First-principles data

C$_2$H$_8$CoN$_2$O$_4$Te$_2$ (P2$_1$/c) (P = 8 GPa) was studied in B3PW91, where its highest spin moment of any atom equals 2.675 μ_B.
Ga$_3$AlBSb$_5$ (R3m) ((0001) biaxial strain, ε = +2%) was studied in hybrid DFT (HSE06), where its cell volume per atom equals 27.6 Å^3/atom.